r²SCAN on HSE06 geometries run on monoclinic hafnia (space group P21/c), defect pair of Si replacing Hf and W replacing Hf, charge +1, spin 1/2, about C1 symmetry, nucleus: O with 1 W at 2.00 Å and 2 Hf at 2.07 to 2.15 Å, 2.0 Å from the atom with the most spin finished: ¹⁷O CQ = -2.89 MHz, site spin magnetisation (Voronoi-cell integration) = 0.042 electrons